First-principles data

According to DFT-PBEsol, phosphorus at the sulfur position (P_S) in tetragonal ordered BeS0.5Se0.5 (P-4m2, #115) (1 in 16) (remark: doubtful: the moment doesn't fit the electron count, so bands are partly filled on this k-mesh) has a cell spin magnetic moment of 0.699 μB and a largest local spin magnetic moment μ_spin of 0.131 μB.

According to DFT-r2SCAN, bismuth at the tungsten position (Bi_W) (site 1 of 4) in orthorhombic ordered WSe1.5Te0.5 (Pmm2, #25) (1 in 8) has a cell spin magnetic moment of 1 μB and a largest local spin magnetic moment μ_spin of 0.234 μB.

At the DFT-r2SCAN level, sodium at the indium position (Na_In) in wurtzite indium phosphide (1 in 18) (remark: doubtful: the moment doesn't fit the electron count, so bands are partly filled on this k-mesh) shows a cell spin magnetic moment of 1.25 μB and a largest local spin magnetic moment μ_spin of 0.194 μB.

At the SCAN level, tantalum at the hafnium position (Ta_Hf) (next to 3 S and 3 Se) in trigonal ordered HfS0.5Se1.5 (P3m1, #156) (1 in 8) (remark: doubtful) shows a cell spin magnetic moment of 1 μB and a largest local spin magnetic moment μ_spin of 0.501 μB.